Cl diffusion in fcc Ag (bulk) / r2SCAN (remark: this method missed its lab check) / migration energy of the substitutional chlorine–silver vacancy complex 0.73 eV / migration barrier of the Cl interstitial or interstitialcy 0.27 eV